{"formula": "amorphous In-Ga-O with In:Ga = 1:2", "case": "O atom (neighbours Ga at 1.82 Å (which has 5 O), Ga at 1.89 Å (5 O), Ga at 2.04 Å (5 O)), melt-quench model no. 3, without defects, 1 eV smearing, energy calibration from the experimental ZnO peak position", "xc": "r2SCAN with a full core hole", "remark": "such values missed their lab check; a learned potential made the glass", "rising-edge energy at 0.25 Mb in the O K-edge absorption spectrum [eV]": 532.77, "center of mass of the O K-edge XAS spectrum between 528 and 548 eV [eV]": 538.98, "O K-edge XAS peak position (1st of 2 peaks) [eV]": 534.8, "O K-edge XAS peak position (peak 2 of 2) [eV]": 538.1}
{"formula": "amorphous Ga-Zn-O with Ga:Zn = 5:1", "case": "O atom (bonded to 3 Ga; 1.81 Å from the defect) at an O vacancy (charge +2; the missing O was bonded to 3 Ga; nearest metals Ga at 2.2 Å, Ga at 2.4 Å, Ga at 2.5 Å, Ga at 2.5 Å and Ga at 2.8 Å)", "xc": "LAK on r2SCAN geometries", "remark": "such values missed their lab check; a learned potential made the glass; includes a lasting rearrangement of the glass", "¹⁷O C_Q [MHz]": 2.94}
{"formula": "the aqueous cleavage of the Ge-Si bond of GeH(SiH3)(OH)-SiH3 (a cluster model of SiGe) by water (helped by H3PO4)", "case": "3 further explicit waters, etchant at 1 mol/L, an alternative to the lowest path found, dissociative path", "xc": "PBE0-D3(BJ)/SMD//B3LYP-D4", "remark": "this method missed its lab check; ωB97M-V's barriers for Ge and SiGe are far above those from measured etch rates", "maximum Gibbs energy rise from the reactants or any minimum to a later transition state at 25 °C [kJ mol⁻¹]": 181.0}
{"formula": "Ru substitutional at the Te site of freestanding single-layer 2H-MoTe2", "xc": "DFT-HSE06", "remark": "a hybrid suits the metal reservoir poorly; a lower bound, as the guest's own compounds aren't counted; not checked against measurements", "neutral-state formation energy at Mo-rich chemical potentials, with hexagonal close-packed ruthenium as the Ru source [eV]": 2.96, "neutral-state formation energy at Te-rich chemical potentials, with hexagonal close-packed ruthenium as the Ru source [eV]": 3.46}
{"formula": "atomic H adsorbed on Al-terminated θ-CuAl2(001) precovered with 3.8 (Cp) per nm²", "case": "simulation cell of 1.83 nm² in the surface plane", "xc": "optB88-vdW//rev-vdW-DF2", "remark": "the same calculation in rev-vdW-DF2 missed its lab check on clean surfaces; the surface itself rearranges; the search may have missed a lower arrangement of the layer; the clean surface's cell may differ in width", "change in adsorption energy relative to the clean surface (positive = weaker binding) [eV]": -0.12}
{"formula": "Si(100)-(2×1), with one H on each dimer atom, after adding 5.1 HF per nm²", "case": "one impact of a neutral 25 eV Ar atom, impinging normally, impact parameters 1.55 Å (F, 0.4 Å above the top) and 1.44 Å (Si, 0.5 Å below the top), slab 0 K", "xc": "r2SCAN molecular dynamics", "remark": "one trajectory, not a mean", "largest depth attained by Ar along the inward normal from the uppermost host atom (negative above it) [angstrom]": 4.22, "smallest projectile–F internuclear distance during the collision [angstrom]": 1.91, "smallest projectile–H internuclear distance during the collision [angstrom]": 2.04, "smallest projectile–Si internuclear distance during the collision [angstrom]": 1.87, "peak recoil kinetic energy of any single Si atom in the slab [eV]": 3.01, "peak recoil kinetic energy of any single H atom in the slab [eV]": 1.23}
{"formula": "Co", "sg": "P63/mmc, hexagonal", "case": "(0001) cleavage through a layer of substitutional Cr on Co sites, chromium sheet concentration 4.78/nm², equivalent to 1 in every 4 primitive planar cells, neutral supercell, split at an interlayer distance of 1.98 Å", "xc": "DFT-PBEsol", "largest site magnetic moment with the two halves pulled rigidly apart by 2.2 Å [μB]": 2.23, "maximum atomic moment m_max in the large-separation limit of rigid cleavage [μB]": 2.26}
{"formula": "Hf in place of one Si atom 3.8 Å below the Co/Si-terminated CoSi2(110) surface", "xc": "rev-vdW-DF2", "remark": "this method missed its lab check on pure metals", "substitution energy of Hf for Si relative to bulk Hf and bulk Si [eV]": 0.29}
{"formula": "Pt segregated to the coincidence interface between Mo(110) and body-centered cubic Ta(110)", "case": "Γ = 1/0.63 atoms/nm², 9:8 interface supercell, twisted by 19.5°, Ta lattice strained 1.1% and 1.1%", "xc": "DFT-r2SCAN", "remark": "not checked against measurements; an idealized interface, with no sites tried inside the Ta; an atom of the conductor has entered the other material", "energy of segregation to the free tantalum fracture surface from substitutional solution in bulk molybdenum (negative when exothermic) [eV]": -2.98}
{"formula": "O3 adsorbed on fluorinated α-Al2O3(0001), with 5.1 terminal F and 5.1 bridging F per nm²", "case": "coverage 0.73 per nm², intact", "xc": "rev-vdW-DF2//r2SCAN+rVV10", "remark": "not checked against measurements", "E_ads (negative for stable adsorption) [eV]": -0.52}
{"formula": "monoclinic HfO2", "sg": "P21/c, monoclinic", "case": "Lu_Hf, charge +1, spin 1, about C1 symmetry, nucleus: O with 3 Hf at 2.05 to 2.17 Å, 3.86 Å from the atom with the most spin", "xc": "r2SCAN on HSE06 geometries", "remark": "a lower, rearranged state exists; in a test radical the isotropic part was over 25% off the all-electron value", "¹⁷O isotropic hyperfine coupling constant [MHz]": -12.4, "uniaxial hyperfine constant b of the oxygen-17 nucleus (A∥ = a + 2b) [MHz]": -12.8}
{"formula": "α-cristobalite SiO2(101) with 4.9 single silanols per nm²", "case": "reaction O-SiH3* + glycol → O-SiH2(OCH2CH2OH)* + H2 (co-reactant's ligand exchange; following O-H* + SiH3(NiPr2) → O-SiH3* + HNiPr2; the grafted Si is bonded to one O of the surface), 1.63 nm² cell", "xc": "r2SCAN+rVV10", "remark": "not checked against measurements", "reactant adsorption energy (negative if bound) [eV]": -1.09, "overall reaction energy ΔE (isolated reactants → isolated products) [eV]": -1.53, "energy of the separated products relative to the separated reactants for the best site identified [eV]": -1.68, "reaction energy from isolated reactants to adsorbed products (before desorption) [eV]": -1.58, "desorption energy E_des of the gaseous product [eV]": 0.05}
{"formula": "beta-SiC", "case": "Li_Si, q = -1, 2 unpaired spins, without phonon-carrier scattering", "xc": "r2SCAN + T-matrix and Boltzmann transport", "remark": "this method missed its lab check on dopants that give free carriers; the defect's scattering is probably a little low; leaves out scattering by the defect's spin or reorientation; may not be converged in the phonon mesh; rough, as its electronic state depends on the k-points", "concentration of defects at which the phonon thermal conductivity at 300 K falls by 10% [cm⁻³]": 5.6e+18, "concentration of defects at which the phonon thermal conductivity at 300 K falls by 50% [cm⁻³]": 8.9e+19}
{"formula": "amorphous 1:3:2 indium-gallium-zinc oxide", "case": "Ga atom (bonded to 5 O; to 4 O without the defect; 3.33 Å from the defect) at an O vacancy (charge 0; the missing O was bonded to 1 In and 2 Ga; nearest metals Ga at 1.8 Å, In at 1.8 Å, Ga at 2.8 Å, Ga at 3.3 Å and Zn at 3.3 Å)", "xc": "LAK on r2SCAN geometries", "remark": "such values missed their lab check; a learned potential made the glass", "⁷¹Ga NMR quadrupolar coupling parameter C_Q [MHz]": -12.2}
{"formula": "HfZrO4", "sg": "Pc", "case": "Al on Hf's site next to Si on Hf's site, polar orthorhombic phase, Hf and Zr in alternate (001) planes, charge 0, spin 1/2, about C1 symmetry, nucleus: Hf with 7 O at 2.05 to 2.37 Å, 3.6 Å from the atom with the most spin", "xc": "DFT-HSE06", "remark": "a lower, rearranged state exists", "net unpaired spin inside the atomic Voronoi polyhedron [electrons]": 0.001, "d-projected spin magnetization within the atom's PAW sphere [electrons]": 0.001}
{"formula": "zinc-blende SiGe", "sg": "F-43m", "case": "Pt on Si's site, an ordered alloy, charge +1, spin 1/2, about C3v symmetry, nucleus: Ge with 3 Si at 2.39 to 2.40 Å and 1 Pt at 2.42 Å, 2.42 Å from the atom with the most spin", "xc": "DD-PBE0 on HSE06 geometries", "remark": "sensitive to the k-mesh", "net unpaired spin inside the atomic Voronoi polyhedron [electrons]": 0.185}
{"formula": "Ni(111) with 1.2×10¹⁴ Cl/cm² on its terrace", "case": "etch step *NiCl + *Cl → NiCl2(g) (the Ni is an adatom, and takes Cl from the terrace), lateral cell area of 0.83 nm²", "xc": "rev-vdW-DF2//r2SCAN+rVV10", "remark": "not checked against measurements; a higher saddle may lie on the way", "energy barrier [eV]": 0.15, "reverse barrier from the adsorbed products [eV]": 0.30}
{"formula": "single Mo atom on freestanding 1H-phase MoS2 monolayer with both S atoms removed from each of two neighbouring columns", "xc": "rev-vdW-DF2 on r2SCAN+rVV10 geometries", "remark": "the same calculation in r2SCAN+rVV10 missed its lab check", "energy relative to an adatom on the pristine sheet at the transition state for passing through [eV]": -2.11}
{"formula": "amorphous Ga-Zn-O with Ga:Zn = 1:1", "case": "Zn atom (bonded to 2 O and 1 H; to 3 O without the defect; 1.71 Å from the defect) at an O vacancy holding one H (charge +1; as H on metal; the missing O was bonded to 2 Ga and 1 Zn; nearest metals Ga at 1.8 Å, Zn at 2.0 Å, Ga at 2.8 Å, Ga at 3.5 Å and Ga at 3.6 Å)", "xc": "LAK on r2SCAN geometries", "remark": "such values missed their lab check; a learned potential made the glass", "⁶⁷Zn quadrupole coupling constant (C_Q) [MHz]": 44.0}
{"formula": "cassiterite (SnO2)", "case": "Pd_Sn, net magnetization 0 μB (q = 0), 1 μB (q = -1)", "xc": "r2SCAN + one-dimensional multiphonon theory with HSE06 coupling", "remark": "one charge would lose its carrier to a band; such values missed their lab check badly, and real capture can be far faster", "σ_n(T = 300 K) for direct multiphonon capture of an electron at a defect of charge 0 [cm²]": 1.2e-23}
{"formula": "amorphous 1:4:1 indium-gallium-zinc oxide", "case": "O atom (bonded to 1 In, 1 Ga and 1 Zn; 3.41 Å from the defect) at interstitial H (charge -1; as a hydroxyl; nearest metals Zn at 2.4 Å, Ga at 2.5 Å, In at 2.6 Å, Zn at 2.7 Å and Zn at 2.7 Å)", "xc": "DFT-r2SCAN", "remark": "such values missed their lab check; a learned potential made the glass; it may ionize in a larger cell; metals trap two of the electrons, and in HSE06 such forms are almost never as stable as charge +1", "¹⁷O C_Q [MHz]": 4.77, "EFG asymmetry parameter η": 0.43}
{"formula": "6L MoS2 stack with AbA BcB CaC BcB AbA BcB stacking", "case": "atomic planes listed from the bottom, A/B/C for anions and a/b/c for cations", "xc": "HSE06 on r2SCAN+rVV10 geometries", "remark": "not checked against measurements", "ΔV (electrostatic potential averaged over atomic sites, layer 2 − layer 1, counted from the bottom) [mV]": -43.3, "ΔV (electrostatic potential averaged over atomic sites, layer 3 − layer 2, counted from the bottom) [mV]": -50.2, "ΔV (electrostatic potential averaged over atomic sites, layer 4 − layer 3, counted from the bottom) [mV]": 50.5, "ΔV (electrostatic potential averaged over atomic sites, layer 5 − layer 4, counted from the bottom) [mV]": 50.4, "ΔV (electrostatic potential averaged over atomic sites, layer 6 − layer 5, counted from the bottom) [mV]": -55.8}
{"formula": "bare Ta(110)", "case": "Cl atom (in Cl3Ta; bonded to Ta, and to 3 Ta of the surface; one of 2 alike) of reacted TaCl5 (split into Cl3Ta (on Ta) and 2 × Cl (on Ta)), coverage 0.81 per nm²", "xc": "r2SCAN on r2SCAN+rVV10 geometries", "remark": "other products may be lower", "net Bader charge of the chlorine atom in the ground state [e]": -0.75, "Bader charge on Cl in the core-hole state, including the charge of the hole [e]": -0.22, "ΔN_Bader of the adsorbate (core-hole state minus ground state, overestimates charge transfer)": 0.68, "spread of initial-state Cl 2p3/2 binding-energy shifts over like sites (maximum minus minimum) [eV]": 0.11}
{"formula": "(0001)-oriented β-Si3N4 with surface concentrations of 6.0 × 10¹⁴ OH/cm² and 6.0 × 10¹⁴ NH/cm²", "case": "Al atom (bonded to 3 Cl, and to O of the surface) of intact adsorbed AlCl3, surface coverage 0.67 nm⁻²", "xc": "HSE06 ΔSCF on r2SCAN+rVV10 geometries", "remark": "its lab check passed, but had no case like this; the surface is metastable, as it has a lower form; its calibration, in a metal, may not carry over; a bond of the surface opens", "BE(Al 2p3/2) relative to E_vac of the surface prior to adsorption (single-line experimental calibration) [eV]": 80.30}
{"formula": "freestanding (111)-oriented monoclinic HfO2 (P21/c) thin film with a thickness of 6 cation layers", "case": "2 substitutional Gd (surface-layer Hf site) and 1 V_O per 49 Å² supercell, clean slab", "xc": "r2SCAN+rVV10", "remark": "not checked against measurements", "mean Δ bond vector, doped vs undoped, in cation layer 1 from the dopant-side face [angstrom]": 0.44, "mean Δ bond vector, doped vs undoped, in cation layer 2 from the dopant-side face [angstrom]": 0.18, "mean Δ bond vector, doped vs undoped, in cation layer 3 from the dopant-side face [angstrom]": 0.04, "mean Δ bond vector, doped vs undoped, in cation layer 4 from the dopant-side face [angstrom]": 0.01, "mean Δ bond vector, doped vs undoped, in cation layer 5 from the dopant-side face [angstrom]": 0.01, "mean Δ bond vector, doped vs undoped, in cation layer 6 from the dopant-side face [angstrom]": 0.01}
{"formula": "amorphous In-Ga-Zn oxide (In:Ga:Zn = 2:1:2)", "case": "Zn atom (neighbours O at 1.84, 1.89 and 1.98 Å; nearest metal In at 3.09 Å; 2.76 Å from the defect) at an O vacancy (charge +2; the missing O was bonded to 2 In and 1 Zn; nearest metals In at 2.3 Å, Zn at 2.6 Å, Zn at 2.8 Å, In at 2.9 Å and Zn at 3.2 Å)", "xc": "HSE06 ΔSCF on r2SCAN geometries", "remark": "not checked against measurements; a learned potential made the glass; without the cell's charged background, about 0.2 eV higher per unit of positive charge", "Zn 2p core-level shift (CLS) from the mean Zn binding energy in the pristine film [eV]": 1.03}
{"formula": "wurtzite Zn0.67Mg0.33O(0001) capacitor with short-circuited W(110) electrodes", "case": "8 cation planes, ordered alloy with the minority cation along zigzag chains, strained bcc W electrodes (film lattice), single ferroelectric domain", "xc": "LDA on r2SCAN+rVV10 geometries", "remark": "the same calculation in HSE06 missed its lab check; the electrode is strained by up to 5.7%; an interface reacted; carriers spilled into the film in r2SCAN+rVV10, so barriers and fields reflect a pinned band edge, not the interface", "n-type SBH (polarization away from the interface) [eV]": -0.74, "electron barrier Φ_e at the interface with positive bound polarization charge [eV]": -0.15, "hole barrier Φ_h at the interface with negative bound polarization charge [eV]": 2.40, "hole injection barrier at the electrode to which the polarization points [eV]": 1.81}
{"formula": "one Ca atom on free-standing monolayer 1H-MoSe2 with a vacancy of one Mo and three of its Se neighbours (cut from the upper face)", "xc": "HSE06+rVV10 on r2SCAN+rVV10 geometries", "remark": "the same calculation in r2SCAN+rVV10 missed its lab check", "−ΔE_ads at the most stable site, relative to the free atom [eV]": 4.33, "relative energy of the deepest site (zero: adatom on pristine sheet) [eV]": -3.11}
{"formula": "nickel silicide NiSi2", "sg": "Fm-3m, cubic", "case": "indium diffusion via vacancies, Si-site species + V_Si pair, chemical-potential range cut off by elemental precipitation or spontaneous vacancies, stability against other compounds not imposed", "xc": "RPBE on r2SCAN geometries", "remark": "the same calculation in r2SCAN missed its lab check; an upper bound; diffusion in real samples may be far faster", "diffusion activation energy at the equilibrium vacancy concentration under Ni-rich conditions [eV]": 1.16, "diffusion activation energy at the equilibrium vacancy concentration under Si-rich conditions [eV]": 1.63}
{"formula": "aqueous OH⁻ cleavage of the Si-Sb bond of the Si(OH)3-SbH2 cluster, a model of antimony-doped silicon", "case": "3 additional explicit H₂O, etchant at 1 mol L⁻¹, associative reaction path", "xc": "r2SCAN-D4/SMD//B3LYP-D4", "remark": "this method missed its lab check; the change with temperature is unreliable", "base-10 logarithm of the per-bond Eyring rate in s⁻¹ at 80 °C and an etchant concentration of 1 mol L⁻¹": 4.8}
{"formula": "(0001)-oriented wurtzite-phase ZnO, surface-hydroxylated to 5.6 bridging OH groups/nm²", "case": "surface O atom (bonded to Zn, and to Ta of the adsorbate; 0.6 Å above the adsorbate-free surface's top heavy atom) beside the adsorbed product of the step O-H* + Ta(NMe2)5 → O-Ta(NMe2)4* + HNMe2, surface coverage 0.92 nm⁻²", "xc": "PBEsol ΔSCF on r2SCAN+rVV10 geometries", "remark": "its lab check passed, but had no case like this; the slab has an unscreened polarization field; the slab's own field lowers the top's lines by roughly 0.2 eV against the substrate's; the product may have lower forms", "BE(O 1s) relative to E_vac of the surface prior to adsorption (single-line experimental calibration) [eV]": 532.55, "O 1s chemical shift referenced to the substrate's own O 1s line [eV]": -0.98}
{"formula": "adsorbate-free RuO2(110)", "case": "ordered monolayer of the amine C18H39N (R-NH2 → RNH2*, R = octadecyl), 5.1 molecules/nm², 2 per cell", "xc": "rev-vdW-DF2", "remark": "not checked against measurements; r2SCAN+rVV10's magnetism here may be an artefact; without spin, though the layer may be magnetic", "energy of reaction per attached molecule starting from the unfunctionalised substrate and the gas (negative if downhill) [eV]": -2.76, "monolayer formation energy per unit area from the uncoated surface and the gas (negative if favourable) [eV/nm²]": -14.1}